DFT results

the barium strontium bismuth chloride BaSrBiCl (Cm, #8) was studied in HISS, where its mean atomic volume equals 38.6 Å3/atom. A (101)-oriented surface of Cs2TeI4 (I4/mmm, #139) (film thickness 12.9 Å) was studied in r2SCAN+D3(BJ)-ATM, where its electron affinity (EA) equals 3.29 eV. Within HSE, barium replacing calcium (4-fold site) in calcium palladium nitride Ca4PdN2 (Cmcm, #63) (1 of 16 replaced) is found to have a calculated largest gap near EF of 0.776 eV and a calculated gap between the highest occupied and lowest unoccupied levels of 0.776 eV. Zirconium replacing titanium in intermetallic TiRh7 (Fm-3m, #225) (1 of 4 replaced) was studied in HSE, where its ΔE_sub equals -0.23 eV. A (11-20)-oriented surface of intermetallic UPt (R-3m, #166) (film thickness 4.3 Å) was studied in LDA, where its work function equals 4.25 eV. Measurements on undoped MgTe (β, wurtzite, P63mc) find a band gap of 3.49 eV (direct). Within DD-PBE0, chromium replacing magnesium in wurtzite magnesium telluride (P63mc, #186) (1 of 18 replaced) is found to have a calculated largest gap near EF of 1.912 eV, a calculated gap between the highest occupied and lowest unoccupied levels of 1.912 eV, a total magnetization of the cell of 4 μB and a highest spin moment of any atom of 3.713 μB. Within HSE12s, a (001)-oriented surface of magnesium tetraboride (Pnma, #62) (film thickness 14.8 Å) is found to have a calculated band gap of 0.00 eV. intermetallic Ru2CoNi2Al5 (P4/mmm, #123) was studied in GGA-PBEsol, where its mean atomic volume equals 12.3 Å3/atom. Cl substituting for N in Ti2AlN (P63/mmc) (1 in 8) was studied in HSE, where its mean density of states in a window of roughly ±0.4 eV centred on EF equals 0.348 states/eV per atom. Within LDA, zinc replacing germanium in Ge2N2O (Cm, #8) (1 of 12 replaced) is found to have a total magnetization of the cell of 2 μB and a highest spin moment of any atom of 0.741 μB. The (010) surface of PtNi5Al6 (Cmmm) (12.3 Å film) was studied in HSE (remark: doubtful: it includes the strain energy of another functional's geometry), where its surface formation energy equals 1.73 J/m². A neutral Bi interstitial in Sr2BiF2 (I4/mmm) (25-atom cell) was studied in r2SCAN+D4+SOC, where its mean density of states in a window of roughly ±0.4 eV centred on EF equals 0.193 states/eV per atom. A (11-20)-oriented surface of intermetallic PtPdNi2 (R-3m, #166) (film thickness 8.0 Å) was studied in GAM (remark: doubtful: it includes the strain energy of another functional's geometry), where its surface formation energy equals 1.70 J/m². Rhenium replacing calcium in triclinic CaGe2O5 (1 of 4 replaced) was studied in r²SCAN, where its cell length a equals 5.387 angstrom, its lattice parameter b equals 5.537 angstrom, its lattice constant c equals 6.949 angstrom, its mean dopant-site bond length (CN = 8) equals 2.495 angstrom and its relative change in volume per atom equals -0.423 %. Within LDA, a (11-20) surface slab of cobalt platinum nickel silicide CoPt2Ni2Si4 (~8 Å thick, outermost Co replaced by Ir) is found to have a work function of 5.05 eV. Within r²SCAN, a neutral arsenic-site vacancy (8-fold site) in barium strontium zinc arsenide BaSrZnAs2 (Cmc21, #36) (periodic cell with 30 atoms) is found to have a total magnetization of the cell of 1 μB and a highest spin moment of any atom of 0.113 μB. GaLaTeSe (Pm, #6) was studied in PET-MAD-S 1.6+D3(BJ) (machine-learned potential), where its mean atomic volume equals 27.4 Å3/atom. A (110)-oriented surface of intermetallic TiAu2Al (Fm-3m, #225) (film thickness 11.3 Å) was studied in GGA-PBEsol, where its surface formation energy equals 1.45 J/m². Within GGA-PBEsol, the (101) surface of Nb5Al3 (I4/mcm) (9.1 Å film) is found to have a surface formation energy of 2.30 J/m². Within r²SCAN, a (110)-oriented surface of intermetallic NbW2Mo8 (C2/m, #12) (film thickness 8.3 Å) is found to have an average nearest-neighbour interatomic distance of 2.578 angstrom, an extent of the slab's atomic coordinates along the surface normal of 7.418 angstrom and a shortest interatomic distance d_min of 2.450 angstrom. Zn3SiGe2P6 (C2, #5) was studied in r²SCAN, where its formation energy per atom equals -0.29 eV atom⁻¹. intermetallic TaW4Al6 (Amm2, #38) was studied in EAM (force field) (remark: doubtful: the cell and its end members may not have kept one structure), where its E_mix (ref. Ta5Al6 and W5Al6, both Cmmm) equals -3.478 meV per atom. A neutral In vacancy (next to 1 In and 3 Se) in In2SeS (P-3m1) (32-atom cell, from the pure elements) was studied in LDA (remark: doubtful: it includes the strain energy of another functional's geometry), where its energy of formation equals 2.97 eV. Within HSE, RbKScSbTe4 (P2/m) is found to have a formation energy per atom of -1.01 eV atom⁻¹.